Task: estimate the r²SCAN+U result for Cu2CoMnO4 [No. 10].
Answer: B0 153 GPa

Task: estimate the DFT-r2SCAN result for Hf2MnAl3 [No. 166].
Answer: B0 121 GPa

Q: What does DFT-r2SCAN give for TmTaC2 [No. 62]?
A: The B0 is 196 GPa.

Q: What does r²SCAN+rVV10 give for MnClF [Pmmn]?
A: The B0 is 28 GPa.

Q: What does DFT-r2SCAN give for SrSc7As4S4 [No. 47]?
A: The B0 is 87 GPa.

Q: What does DFT-r2SCAN give for B7AsP6 [No. 160]?
A: The B0 is 165 GPa.

Task: estimate the r²SCAN+rVV10 result for BaLa3Sb3 [R3c].
Answer: B0 47 GPa

Q: What does DFT-r2SCAN give for NiPt2Zn [P4/mmm]?
A: The B0 is 213 GPa.

Q: What does r²SCAN+rVV10 give for sulvanite-type Cu3NbTe4?
A: The B0 is 38 GPa.

Q: What does DFT-r2SCAN give for CuGa5O8 [F-43m]?
A: The B0 is 188 GPa.

Q: What does DFT-r2SCAN give for Sc3MgB4H [No. 156]?
A: The B0 is 115 GPa.

Task: estimate the DFT-r2SCAN result for Co3NiSi8 [I4/mmm].
Answer: B0 195 GPa

Task: estimate the DFT-r2SCAN result for Co2Ni2Pt5 [No. 123].
Answer: B0 226 GPa

Task: estimate the DFT-r2SCAN result for Y2Si3 [No. 63].
Answer: B0 94 GPa

Task: estimate the r²SCAN+U result for NaCaMg4Cr4Si5O20(AsO4) [No. 120].
Answer: B0 139 GPa

Q: What does DFT-r2SCAN give for CsHfAsSe [No. 11]?
A: The B0 is 46 GPa.

Task: estimate the DFT-PBEsol result for Ta4V3B4C4 [Immm].
Answer: B0 321 GPa

Q: What does r²SCAN+D4 give for GeSiSe3 [No. 14]?
A: The B0 is 20 GPa.

Task: estimate the DFT-r2SCAN result for orthorhombic dysprosium aluminate.
Answer: B0 213 GPa

Task: estimate the r²SCAN+rVV10 result for KGa2RuO6 [No. 63].
Answer: B0 68 GPa

Task: estimate the r²SCAN+U result for Y2Cu2O5 [No. 33].
Answer: B0 130 GPa

Task: estimate the DFT-r2SCAN result for β-magnesium pyrovanadate.
Answer: B0 88 GPa

Task: estimate the DFT-r2SCAN result for W2GaGeSi2 [No. 39].
Answer: B0 206 GPa

Q: What does DFT-PBEsol give for ScTa3C3 [I4132]?
A: The B0 is 236 GPa.

Task: estimate the DFT-r2SCAN result for Tl2GeF6 (thallium hexafluorogermanate) [No. 166].
Answer: B0 27 GPa

Q: What does r²SCAN+rVV10 give for RbSb [P21/c]?
A: The B0 is 16 GPa.

Task: estimate the r²SCAN+rVV10 result for Be2GeSiAs4 [No. 82].
Answer: B0 82 GPa

Q: What does r²SCAN+rVV10 give for Ba5Zn3O [P4/mmm]?
A: The B0 is 28 GPa.

Task: estimate the DFT-r2SCAN result for MgMo3Se4 [No. 1].
Answer: B0 68 GPa

Task: estimate the DFT-r2SCAN result for Au4Ge3P5 [No. 7].
Answer: B0 91 GPa

Task: estimate the DFT-r2SCAN result for filled skutterudite ThFe4P12.
Answer: B0 171 GPa

Q: What does DFT-r2SCAN give for Pt4InSn3 [No. 194]?
A: The B0 is 142 GPa.